DFT results

Q: What does MACE-MPA-0+D3(BJ) (machine-learned potential) give for CdZn$_{3}$O$_{4}$ (R3m) (+1.5% biaxial strain in the (0001) plane)?
A: The energy difference ΔE with respect to the unstrained lattice is 3.437 meV/atom and the mean in-plane stress σ$_{∥}$ (positive = tensile) is 2.764 GPa.

Q: What does DFT (PBEsol) give for CSi3 (R3m) (+1.2% biaxial strain in the (0001) plane) (remark: doubtful)?
A: The energy difference ΔE with respect to the unstrained lattice is 2.139 meV/atom.

Task: estimate the MACE-MPA-0 (machine-learned potential) result for CsCl-type AgZn (+2.25% uniaxial strain along [110]).
Answer: energy difference ΔE with respect to the unstrained lattice 1.121 meV/atom and σ (uniaxial, tension positive) 1.059 GPa

Task: estimate the SevenNet-0+D3(BJ) (machine-learned potential) result for Au$_{2}$ClBr (I4$_{1}$md) (-3.6% biaxial strain in the (001) plane).
Answer: energy difference ΔE with respect to the unstrained lattice 5.984 meV/atom and mean in-plane stress σ$_{∥}$ (positive = tensile) -0.909 GPa

Task: estimate the DFT (PBEsol) result for Rb2Ni3S4 (Fmmm) (-2.25% uniaxial strain along [010], other dimensions held).
Answer: energy difference ΔE with respect to the unstrained lattice 2.983 meV/atom and σ (uniaxial, tension positive) -1.866 GPa

Q: What does DFT (PBEsol) give for PbRuO$_{4}$ (P$\bar{4}$2$_{1}$m) (-3% biaxial strain in the (100) plane, other dimensions held)?
A: The energy difference ΔE with respect to the unstrained lattice is 23.32 meV/atom and the mean in-plane stress σ$_{∥}$ (positive = tensile) is -10.18 GPa.

Task: estimate the MACE-MPA-0 (machine-learned potential) result for BiFe$_{2}$AlO$_{6}$ (R3) (-4.5% biaxial strain in the (0001) plane, other dimensions held).
Answer: energy difference ΔE with respect to the unstrained lattice 53.51 meV/atom and mean in-plane stress σ$_{∥}$ (positive = tensile) -19.11 GPa

Q: What does DFT (PBEsol) give for a two-dimensional structure of MoS$_{2}$ (+0.5% biaxial strain in its plane)?
A: The energy difference ΔE with respect to the unstrained lattice is 0.513 meV/atom and the mean in-plane stress (σ$_{xx}$ + σ$_{yy}$)/2 (negative in compression) is 0.727 N/m.

Task: estimate the Stillinger-Weber (force field) result for Zn$_{2}$SSe (Cm) (+3.6% shear strain between [001] and [010]).
Answer: energy difference ΔE with respect to the unstrained lattice 3.385 meV/atom and τ 1.399 GPa

Q: What does PBEsol+D3(BJ) give for InGaAsSb (Pmm2) (+1.5% biaxial strain in the (010) plane)?
A: The energy difference ΔE with respect to the unstrained lattice is 3.935 meV/atom and the mean in-plane stress σ$_{∥}$ (positive = tensile) is 1.639 GPa.

Q: What does DFT-LDA give for Hf2TiS6 (C2/m) (+2% biaxial strain in the (001) plane, other dimensions held)?
A: The energy difference ΔE with respect to the unstrained lattice is 9.008 meV/atom and the mean in-plane stress σ$_{∥}$ (positive = tensile) is 3.545 GPa.

Q: What does DFT (PBEsol) give for T′-phase La$_{2}$CuO$_{4}$ (+1.5% uniaxial strain along [100])?
A: The energy difference ΔE with respect to the unstrained lattice is 1.370 meV/atom and the σ (uniaxial, tension positive) is 2.243 GPa.